Compound, Space group, Functional, Result
orthorhombic Ga9Pd2Yb3, Immm, r2SCAN, interband ε2 (0.5 eV) 67; interband ε2 (0.75 eV) 49; interband ε2 (1 eV) 32; interband ε2 (1.25 eV) 33; interband ε2 (1.5 eV) 29; interband ε2 (2 eV) 30
C10H7F2N3O, P-1, r2SCAN+rVV10, hole mass (along a) 1.1 m_e; hole mass (at 13° from c) 34 m_e; hole mass (at 9° from the normal to the ac plane) 37 m_e